r²SCAN ΔSCF on r²SCAN+rVV10 geometries run on bare Ge(100), with buckled dimers (p(2×2)), surface Ge atom (bonded to 3 Ge, and to Co of the adsorbate; 0.5 Å below the adsorbate-free surface's top heavy atom) beside intact adsorbed CoCp(CO)2, coverage 0.78 per nm² (remark: its lab check passed, but had no case like this; a 3p hole stands in for the 3d one) finished: core-level Ge 3d5/2 binding energy (from the vacuum level of the adsorbate-free surface, calibrated to one measured line) = 33.83 eV, core-level Ge 3d5/2 binding-energy shift (relative to the substrate's own line) = 0.03 eV, initial-state part of the Ge 3d5/2 shift (relative to the substrate's own line) = 0.10 eV, final-state (screening) part of the Ge 3d5/2 shift (relative to the substrate's own line) = -0.07 eV
r²SCAN+rVV10//rev-vdW-DF2 run on reaction Hf(N(CH3)2)3Cp(NH)* → Hf(N(CH3)2)3(Cp)* + NH* on Hf/N-terminated HfN(100) (remark: the same calculation in rev-vdW-DF2 missed its lab check; a much lower path may exist) finished: activation barrier from the adsorbed reactant = 3.46 eV
HISS run on α-quartz silica, F–Hf complex (F_O–Hf_Si), spin state with total moment 0 μB for defect charge +1 and 1 μB for defect charge 0, metastable form of the defect at charge 0 (remark: it has rearranged away from the named sites; one charge is never the lowest (negative U); one vibration describes it poorly; such barriers missed their lab check, and real ones can be far lower) finished: Marcus capture barrier (electron capture at charge +1) = 0.00 eV
PBEsol ΔSCF on HSE06 geometries run on Si3N4/Al0.25Ga0.75N (polar faces), Ga atom (bonded to 1 H at 1.86 Å and 4 N at 1.97 to 2.02 Å; bonded to the added H; 5.8 Å into the Al0.25Ga0.75N from the interface at the metal face (0001) of Al0.25Ga0.75N) at interstitial H (charge -1; 5.1 Å into the Al0.25Ga0.75N from the interface at the metal face (0001) of Al0.25Ga0.75N) in a stack (remark: atoms' shifts narrowly missed their lab check; one small model of the interface) finished: core-level Ga 2p binding-energy shift (relative to the mean line inside the Al0.25Ga0.75N without the defect) = -0.68 eV, initial-state part of the Ga 2p shift (relative to the mean line inside the Al0.25Ga0.75N without the defect) = -0.68 eV, final-state (screening) part of the Ga 2p shift (relative to the mean line inside the Al0.25Ga0.75N without the defect) = 0.00 eV
binary-encounter-Bethe (BEB) theory on G0W0 levels//ωB97X-D3(BJ) run on gaseous BeF2, name: beryllium difluoride (remark: not checked against measurements) finished: electron energy at the peak of the ionization cross section = 111 eV
r²SCAN+rVV10 on rescaled rev-vdW-DF2 geometries run on S diffusion toward the bulk at the Si-terminated (111) surface of C54 TiSi2, axis order a < b < c, 1.5 S·nm⁻², most stable surface site → most stable subsurface site within the first 2.15 Å (remark: not checked against measurements; the clean surface is partly reconstructed; the saddle leads to a state with a displaced host atom) finished: overall barrier (without zero-point energy) = 3.72 eV
rev-vdW-DF2 run on reaction Ti(C6H6)* → Ti(cyclo[CCHCHCHCHCH])* + H* on Si/Ti-terminated Ti5Si3(0001) (remark: this method puts whole depositions too far uphill; the program warned about an electronic state) finished: reaction energy (each species adsorbed separately) = -0.80 eV
HSE06 run on monoclinic hafnium oxide, Sn–N complex (Sn_Hf–N_i), q = +2, S = 1/2, approximately C1 symmetry finished: net spin on all the Hf atoms = 0.01 electrons, net spin on all the N atoms = 0.67 electrons, net spin on all the O atoms = 0.32 electrons, net spin on all the Sn atoms = 0.00 electrons
r²SCAN on HSE06 geometries run on BN (space group F-43m), Mg on B's site next to a vacancy of N, charge -1, spin 1/2, about Cs symmetry, nucleus: N with 4 B at 1.55 to 1.57 Å, 3.85 Å from the atom with the most spin, mean of 2 alike (remark: in a test radical the isotropic part was over 25% off the all-electron value) finished: isotropic ¹⁴N hyperfine coupling a = 3.36 MHz, axial ¹⁴N hyperfine coupling b (A∥ = a + 2b) = 0.38 MHz
r²SCAN with semicore states run on amorphous In-Ga-Zn oxide (In:Ga:Zn = 2:3:1), Zn atom (bonded to 5 O at 1.88 to 2.50 Å), defect-free, quenched sample 4 (remark: such values missed their lab check; a learned potential made the glass) finished: quadrupole coupling C_Q of ⁶⁷Zn = -24.5 MHz
r²SCAN+rVV10//rev-vdW-DF2 run on splitting of surface-bound Al(CH3)2Cl into surface-bound Al(CH3)2 and Cl on the Al/Co-terminated (110) face of CoAl already carrying 17.6 adsorbed cobalt atoms per square nanometer, lateral cell area: 0.91 nm² (remark: the same calculation in rev-vdW-DF2 missed its lab check on clean surfaces' barriers; the energy of spin polarization is rev-vdW-DF2's; no saddle, as the path falls straight to the products; the slab's lower magnetic state isn't used; a reactant or product has no intact minimum; further bonds break past the saddle) finished: energy of the proposed path's top relative to the gas-phase reactant = -2.58 eV
r²SCAN ΔSCF on HSE06+D3(BJ) geometries run on amorphous HfO2 film on a monolayer of WSe2, W atom (bonded to 1 H at 1.86 Å and 5 Se at 2.47 to 2.57 Å; bonded to the added H; 3.2 Å into the monolayer WSe2 from the other interface) at a Se vacancy with added 2 H (charge 0; 2.0 Å into the monolayer WSe2 from the interface) in a stack (remark: atoms' shifts narrowly missed their lab check; one small model of the interface) finished: core-level W 4f binding-energy shift (relative to the same atom without the defect) = 0.09 eV